- KLaTi2O6 in P4/mmm, -2.4% biaxial strain in the (001) plane: GGA-PBEsol lowest optical phonon at the zone centre (negative if imaginary) 89.46 cm⁻¹, mean electronic relative permittivity 6.418, long-wavelength refractive index (mean over directions) 2.533, birefringence (extraordinary less ordinary index) -0.054
- CuSbF2Cl2 in Pmn2_1, no. 31: PBEsol+D3(BJ) (remark: doubtful) hole mass (harmonic mean over directions) 3.326 m_e